Compound	Space group	Method	L* value	CIE a*	Color parameter b*	Chroma C*
InNi2Ho2	No. 65	r²SCAN	78	3	4	5
Rh2Cr	No. 139	r²SCAN	87	-1	3	3